{"compound": "WF6 adsorbed on α-cristobalite SiO2(101) with 4.9 F per nm²", "system": "non-dissociative adsorption, θ = 0.61 nm⁻²", "method": "r2SCAN+rVV10", "shortest nonbonded distance from adsorbate F to surface Si [Å]": 3.21, "largest change in W-F bond length on adsorption [Å]": 0.014}